DFT results

Task: estimate the HSE06 result for the magnesium-hydrogen pair (Mg_B–H_i) in boron nitride [F-43m] (charge +1, spin 1/2, about Cs symmetry, nucleus: B with 4 N at 1.52 to 1.57 Å, 1.52 Å from the atom with the most spin) (remark: probably depends on the cell's size; in a test radical the isotropic part was over 25% off the all-electron value).
Answer: isotropic ¹¹B hyperfine coupling constant -15.2 MHz and dipolar hyperfine coupling T of ¹¹B (A∥ = a_iso + 2T) -1.13 MHz